HSE06 predicts that C54 titanium disilicide ((001) in-plane biaxial strain of -3.6%, no out-of-plane cell relaxation) has a density of states within about 0.2 eV of the Fermi energy of 0.280 states/eV per atom, an E(ε) − E(0) of 45.89 meV atom⁻¹ and an average in-plane normal stress (+ tensile, − compressive) of -16.43 GPa. r2SCAN predicts that tetragonal intermetallic ZrNi₆Al in P4/mmm, No. 123 (under biaxial strain of +3% in the (110) plane) has a density of states within about 0.2 eV of the Fermi energy of 0.740 states/eV per atom, an E(ε) − E(0) of 22.11 meV atom⁻¹ and an average in-plane normal stress (+ tensile, − compressive) of 9.530 GPa. r2SCAN predicts that TaSnSi2CGe3 in Cm has a density of states within about 0.2 eV of the Fermi energy of 0.289 states/eV per atom. r2SCAN+SOC gives In3BPSb3 in R3m (on the lattice of In3BAsSb3) a density of states within about 0.2 eV of the Fermi energy of 0.067 states/eV per atom. r2SCAN+rVV10 gives MoB3 in R-3m a density of states within about 0.2 eV of the Fermi energy of 0.117 states/eV per atom. PBEsol predicts that tetragonal strontium lanthanum titanium oxide SrLaTi₂O₆ in I4̄2m, No. 121 has a density of states within about 0.2 eV of the Fermi energy of 0.274 states/eV per atom. PBEsol gives cubic Sc₄P₃Se in Pm3̄m, No. 221 a density of states within about 0.2 eV of the Fermi energy of 0.206 states/eV per atom, a polycrystalline shear modulus in the Voigt-Reuss-Hill approximation of 67.76 GPa, an E_Hill of 166.8 GPa, a C11 of 238.4 GPa, a C12 of 35.89 GPa and a C44 of 51.52 GPa. r2SCAN gives monoclinic intermetallic CuAu₂ in C2/m, No. 12 a density of states within about 0.2 eV of the Fermi energy of 0.270 states/eV per atom. HSE06 gives tetragonal zirconium rhodium germanide Zr₄RhGe in I422, No. 97 a density of states within about 0.2 eV of the Fermi energy of 0.698 states/eV per atom, a polycrystalline shear modulus in the Voigt-Reuss-Hill approximation of 32.96 GPa, an E_Hill of 91.31 GPa, a C11 of 197.4 GPa, a C12 of 99.95 GPa and a C13 of 110.9 GPa. r2SCAN predicts that trigonal ordered Sn₀.₂₅Si₀.₂₅Ge₀.₅ in P3m1, No. 156 (external pressure of 4.5 GPa) has a density of states within about 0.2 eV of the Fermi energy of 0.063 states/eV per atom. HLE17 predicts that trigonal cobalt bismuth oxide CoBi₂O₆ in P3̄1m, No. 162 has a density of states within about 0.2 eV of the Fermi energy of 0.173 states/eV per atom, a spin polarization near the Fermi level of -95.11 % and a maximum site-projected spin moment of 2.662 μ_B. HSE06 predicts that tetragonal strontium zinc tin germanide SrZn₂SnGe in I4mm, No. 107 (using the SrZn₂GaGe cell parameters) has a density of states within about 0.2 eV of the Fermi energy of 0.181 states/eV per atom. PBEsol gives tetragonal yttrium iron zinc carbide Y₂FeZnC in P4/mmm, No. 123 (+3.6% [110] uniaxial strain) a density of states within about 0.2 eV of the Fermi energy of 0.430 states/eV per atom, an E(ε) − E(0) of 7.418 meV atom⁻¹ and a σ (uniaxial, tension positive) of 3.856 GPa. r2SCAN gives Zn3Si in Pmm2 (on the lattice of Cu3Si) a density of states within about 0.2 eV of the Fermi energy of 0.292 states/eV per atom and an average electron speed at the Fermi level of 11.16 10⁵ m/s. r2SCAN gives ScIrSi3 in I4mm (on the lattice of YIrSi3) a density of states within about 0.2 eV of the Fermi energy of 0.278 states/eV per atom. r2SCAN+rVV10 gives tetragonal intermetallic Rh₂CuAl in P4mm, No. 99 a density of states within about 0.2 eV of the Fermi energy of 0.816 states/eV per atom and an average electron speed at the Fermi level of 3.178 10⁵ m/s. PBEsol+SOC gives rutile MoO2 in P42/mnm (+3.6% shear strain between [110] and [001]) a density of states within about 0.2 eV of the Fermi energy of 0.464 states/eV per atom, a maximum site-projected spin moment of 1.714 μ_B and a maximum absolute local orbital moment of 0.080 μ_B. rev-vdW-DF2+SOC gives cubic intermetallic ScZrMn₄ in F4̄3m, No. 216 a density of states within about 0.2 eV of the Fermi energy of 1.239 states/eV per atom, a maximum site-projected spin moment of 0.526 μ_B and a maximum absolute local orbital moment of 0.011 μ_B. r2SCAN+rVV10+SOC predicts that In4AlAs3Sb2 in R3m (-1.5% biaxial strain in the (0001) plane) has a density of states within about 0.2 eV of the Fermi energy of 0.017 states/eV per atom. SG4 gives tetragonal tantalum nickel silicide TaNi₂Si₂ in I4/mmm, No. 139 a density of states within about 0.2 eV of the Fermi energy of 0.481 states/eV per atom, a polycrystalline shear modulus in the Voigt-Reuss-Hill approximation of 84.58 GPa, an E_Hill of 224.8 GPa, a C11 of 283.7 GPa, a C12 of 189.8 GPa and a C13 of 172.2 GPa. r2SCAN+SOC gives tetragonal intermetallic MgMnCo₂ in P4/mmm, No. 123 (under biaxial strain of -1.5% in the (001) plane) a density of states within about 0.2 eV of the Fermi energy of 0.795 states/eV per atom, a maximum site-projected spin moment of 2.589 μ_B and a maximum absolute local orbital moment of 0.019 μ_B. PBEsol+SOC predicts that monoclinic YVOSe₂ in C2/m, No. 12 (external pressure of 2.5 GPa) has a density of states within about 0.2 eV of the Fermi energy of 0.742 states/eV per atom, a maximum site-projected spin moment of 1.868 μ_B and a maximum absolute local orbital moment of 0.047 μ_B. SCAN predicts that tetragonal ordered GaAs₀.₅Sb₀.₅ in P4/nmm, No. 129 (using the In₂AsSb cell parameters) has a density of states within about 0.2 eV of the Fermi energy of 0.402 states/eV per atom. PBEsol gives orthorhombic intermetallic HfIrCu in Cmcm, No. 63 a density of states within about 0.2 eV of the Fermi energy of 0.574 states/eV per atom, a polycrystalline shear modulus in the Voigt-Reuss-Hill approximation of 72.96 GPa, an E_Hill of 195.3 GPa, a νH of 0.338, a polycrystalline longitudinal sound velocity of 4.431 km s⁻¹ and an aggregate shear-wave velocity VS of 2.190 km s⁻¹. WC predicts that tetragonal intermetallic HfZr₂ in I4/mmm, No. 139 has a density of states within about 0.2 eV of the Fermi energy of 1.533 states/eV per atom and an average electron speed at the Fermi level of 3.725 10⁵ m/s. vdW-DF-C09 predicts that TiV2Ru in F-43m has a density of states within about 0.2 eV of the Fermi energy of 1.116 states/eV per atom and an average electron speed at the Fermi level of 3.843 10⁵ m/s. rMS-RPBEl gives Au2NiIn in I4/mmm (on the lattice of Au2AgIn) a density of states within about 0.2 eV of the Fermi energy of 0.551 states/eV per atom, an average electron speed at the Fermi level of 7.093 10⁵ m/s and a maximum site-projected spin moment of 0.000 μ_B. LAK gives Ta2PtPd in Cmmm (+1% biaxial strain in the (001) plane) a density of states within about 0.2 eV of the Fermi energy of 0.606 states/eV per atom, an average electron speed at the Fermi level of 5.521 10⁵ m/s and an average in-plane normal stress (+ tensile, − compressive) of 4.484 GPa. PBEsol gives rhombohedral Mg₂TiGeSe₆ in R3, No. 146 a density of states within about 0.2 eV of the Fermi energy of 0.145 states/eV per atom, a polycrystalline shear modulus in the Voigt-Reuss-Hill approximation of 19.19 GPa, an E_Hill of 52.25 GPa, a C11 of 94.11 GPa, a C12 of 63.30 GPa and a C13 of 41.93 GPa. HISS gives tetragonal ZrGeSb in P4/nmm, No. 129 a density of states within about 0.2 eV of the Fermi energy of 0.273 states/eV per atom. WC predicts that orthorhombic intermetallic MgRuIn in Pmmm, No. 47 has a density of states within about 0.2 eV of the Fermi energy of 0.692 states/eV per atom and an average electron speed at the Fermi level of 4.170 10⁵ m/s. HISS gives tetragonal tin carbide Sn₂C in I4̄m2, No. 119 a density of states within about 0.2 eV of the Fermi energy of 0.250 states/eV per atom.